1. diamond cubic Si [Fd-3m], Sb on Si's site next to interstitial Si, net spin 1 μB at charge 0 and 0 μB at charge -1: HISS (remark: it has rearranged away from the named sites; such values missed their lab check) classical (Franck-Condon) emission energy for radiative electron capture at charge 0 0.31 eV, vertical optical transition energy for electron ionization at q = -1 0.40 eV, vertical luminescence energy for valence-band hole capture, initial defect charge -1 1.01 eV, vertical optical ionization energy, hole to the valence band, initial charge state 0 1.11 eV
2. beta-gallium sesquioxide [C2/m], rhodium at the gallium position, Ga site in a shell of 6 O, mean radius 2.00 Å, charge states +2 and +1 with net moments of 2 μB and 1 μB respectively: HSE06 (remark: such energies were too low in their lab check) classical (Franck-Condon) emission energy for radiative electron capture at charge +2 3.16 eV
3. 4H-carborundum, phosphorus at the carbon position next to magnesium at the silicon position, on the quasi-cubic site of C and the quasi-cubic site of Si, net spin 1 μB at charge 0 and 0 μB at charge -1: HSE06 (remark: such energies were too low in their lab check) classical (Franck-Condon) emission energy for radiative electron capture at charge 0 1.87 eV, vertical optical transition energy for electron ionization at q = -1 2.64 eV, vertical luminescence energy for valence-band hole capture, initial defect charge -1 0.51 eV, vertical optical ionization energy, hole to the valence band, initial charge state 0 1.27 eV
4. β-Si3N4 [P63/m], Tc on Si's site, net spin 1 μB at charge 0 and 0 μB at charge -1: HISS (remark: such values missed their lab check) classical (Franck-Condon) emission energy for radiative electron capture at charge 0 2.39 eV, vertical optical transition energy for electron ionization at q = -1 3.83 eV, vertical luminescence energy for valence-band hole capture, initial defect charge -1 2.80 eV, vertical optical ionization energy, hole to the valence band, initial charge state 0 4.23 eV
5. alpha-Al2O3 [R-3c], interstitial W, net spin 0 μB at charge +6 and 1 μB at charge +5, in a metastable form at charge +5: r²SCAN (remark: the same atoms are lower as another defect; one charge is never the lowest (negative U); an unsure charge correction; one charge would lose its carrier to a band; such energies were too low in their lab check) classical (Franck-Condon) emission energy for radiative electron capture at charge +6 6.49 eV, vertical optical ionization energy, hole to the valence band, initial charge state +6 0.66 eV
6. GaN (gallium mononitride), hydrogen interstitial defect next to manganese at the gallium position, total magnetic moment 4 μB for q = +1 and 5 μB for q = 0: DD-r2SCAN (remark: such values missed their lab check) classical (Franck-Condon) emission energy for radiative electron capture at charge +1 1.69 eV, vertical optical transition energy for electron ionization at q = 0 3.12 eV, vertical luminescence energy for valence-band hole capture, initial defect charge 0 0.57 eV, vertical optical ionization energy, hole to the valence band, initial charge state +1 2.00 eV
7. ordered Hf0.5Zr0.5O2 [Pc], missing zirconium atom next to a missing oxygen atom, at an O site coordinated by 1 Hf and 2 Zr (mean distance 2.11 Å), magnetic moment 1 μB in charge state -1 and 0 μB in charge state -2: HISS (remark: one charge is never the lowest (negative U); the host also self-traps holes; such values missed their lab check) vertical luminescence energy for valence-band hole capture, initial defect charge -2 0.42 eV, vertical optical ionization energy, hole to the valence band, initial charge state -1 3.56 eV
8. monoclinic hafnium(IV) oxide, missing oxygen atom next to nitrogen at the oxygen position, O sites: CN = 4 to Hf, d_avg = 2.20 Å, and CN = 3 to Hf, d_avg = 2.08 Å, M = 1 μB (q = 0), 0 μB (q = -1), metastable at q = -1: HISS (remark: the host also self-traps holes; such values missed their lab check) vertical luminescence energy for valence-band hole capture, initial defect charge -1 4.08 eV, vertical optical ionization energy, hole to the valence band, initial charge state 0 6.20 eV